When orthorhombic ZrMoGe [Pnma] is calculated with r2SCAN, the density is 8.23 g/cm³, the energy above competing phases is -31 meV/atom, the cohesive energy is 5.72 eV/atom and the states at Fermi level is 0.40 per eV per atom.